First-principles data

According to r²SCAN+rVV10, orthorhombic C<sub>8</sub>H<sub>16</sub>CuIN<sub>2</sub> in C222<sub>1</sub>, No. 20 has a hole mass along the a-axis of 1.7 m_e and a m<sub>h</sub>* along c of 3.1 m_e.

At the r²SCAN level, La6Ir4Ag in Cmcm shows a formation enthalpy of -0.7 eV atom⁻¹.